r²SCAN+D3(BJ)-ATM gives monoclinic Ca₂O₅I [C2] a DOS within ~0.2 eV of EF of 0.365 states/eV per atom.

HSE06+D3(BJ) predicts that HfSn3SSe7 [P3m1] (+2.4% biaxial strain in the (0001) plane) has a cell volume per atom of 24.8 Å³/atom.

AM05 gives hexagonal VC₂ [P6/mmm] (with the lattice vectors of VB₂) a DOS within ~0.2 eV of EF of 0.648 states/eV per atom, a Fermi-surface average of vF of 5.509 10⁵ m/s and a highest spin moment of any atom of 0.000 μ_B.

DFT-r2SCAN gives tetragonal LaCo₂Ga₂B [P4/mmm] (sheared by +3.38% between the [100] and [001] axes) a net magnetization of 0.30 μB per atom.

DFT-r2SCAN predicts that cubic KTlZn₂F₆ [Fm-3m] has a formation energy referenced to the Pm-3m phases of KZnF₃ and TlZnF₃ of 1.203 meV atom⁻¹.

HSE06+BSE predicts that tetragonal GeSiO₄ [I-4] (with the lattice vectors of SnSiO₄) has an exciton binding energy (lowest direct state) of 1.660 eV, a lowest optically allowed excitonic transition energy of 5.358 eV and a n(589 nm) with excitonic effects of 1.533.

DFT-HSE06 predicts that tetragonal Ba₂PdH₄ [I4/mmm] (remark: without LO-TO splitting) has a highest phonon wavenumber at q = 0 (without LO–TO splitting) of 1741 cm-1.

DFT-r2SCAN predicts that orthorhombic Ti₃MoSi₂ [Fmm2] has a calculated energy band gap of 0.00 eV.